Calculations on RhCu in I41/amd with mBEEF yield a DOS near E_F (about ±0.2 eV) of 1.080 states/eV per atom and a ⟨v_F⟩ of 2.458 10⁵ m/s.
With DFT-PBEsol, we obtain for Al₆Co₆VNb₄TaLi₆ in P1, #1 an atomic volume of 13.0 Å^3/atom.
With vdW-DF2, we obtain for a neutral Ga-on-Zn antisite in ordered Mg₀.₇₅Zn₀.₂₅Ga in P1̄, #2 (32-atom cell, from the pure elements) (remark: doubtful: it includes the strain energy of another functional's geometry) a formation energy E_f of 0.44 eV.
With PET-OMAD-S (machine-learned potential), we obtain for a neutral vacancy on the Cd sublattice (site 4 of 4) in ZnHgCd₄Te₆ in Cm, #8 (36-atom cell, from the pure elements) a formation energy E_f of 1.98 eV.
Calculations on a neutral Al-on-Pd antisite in PdCuZnAl in P4mm (32-atom cell) with DFT (r2SCAN) yield a DOS near E_F (about ±0.4 eV) of 0.258 states/eV per atom.
Calculations on Al₃RhHf₂ in R3̄m, #166 with WC yield a DOS near E_F (about ±0.4 eV) of 0.767 states/eV per atom.
With PBEsol+DMFT, we obtain for Rh substituting for Co in inverse Heusler Mn2CoGa in F-43m (1 in 8) a largest long-lived d-shell local moment in the paramagnetic state of 2.687 μB and a largest instantaneous d-electron local moment of 3.054 μB.
Calculations on NbTiHf₂N₄ in R3m, #160 with DFT-PBEsol yield an E_f of -1.70 eV per atom.
With r²SCAN+SOC, we obtain for the ordered GaP₀.₄Sb₀.₆(100) surface in Imm2, #44 (6.2 Å film) (remark: doubtful: it includes the strain energy of another functional's geometry) an E_surf of 0.66 J/m2.
With DFT-PBEsol, we obtain for the NiPt₅GeSi₂(010) surface in Amm2, #38 (5.8 Å film) a DOS near E_F (about ±0.2 eV) of 0.448 states/eV per atom.
Calculations on Cd substituting for Bi (site 4 of 4) in Bi4STe5 in P1 (1 in 12) with DFT (LDA) (remark: doubtful: it includes the strain energy of another functional's geometry) yield an energy of substitution of 0.31 eV.
With PET-MAD-S 1.6 (machine-learned potential), we obtain for Al substituting for Ga in GaRh₂BaAs in I4mm, #107 (1 in 5) an energy of substitution of 0.01 eV.
With DFT-PBEsol, we obtain for Sc₄Y₂AsS₅ in P1, #1 a DOS near E_F (about ±0.4 eV) of 0.463 states/eV per atom, a shear modulus (VRH average) of 55.59 GPa, an E_VRH of 141.1 GPa, an ω_max(Γ) of the simulation cell of 336.8 cm-1, a mixing enthalpy with respect to C2/m Sc₆AsS₅ and C2/m Y₆AsS₅ of 20.98 meV per atom and a Voigt-Reuss-Hill Poisson ratio ν_VRH of 0.269.
With r²SCAN+SOC, we obtain for GaLa₂Si₃ in Fmmm, #69 a DOS near E_F (about ±0.4 eV) of 0.567 states/eV per atom.
Calculations on the neutral P self-interstitial in Ni₁₂P₅ in P1̄, #2 (34-atom cell, P-rich) with hybrid DFT (HSE06) (remark: doubtful: it includes the strain energy of another functional's geometry) yield a formation energy E_f of 1.91 eV.
Calculations on V4CuTe8 in F-43m with PET-OMat-S (machine-learned potential) yield a bulk modulus B_0 of 44 GPa.